Calculated properties

r²SCAN gives the substitutional Ni-F pair (both on Cu sites) in cubic Cu (space group Fm-3m) (108-site supercell, 4.33 Å apart, on lattice sites 4.37 Å apart, sharing 1 host neighbour) a shortest F-Cu interatomic distance of 2.24 Å and a displacement of F from the ideal lattice site of 0.40 Å.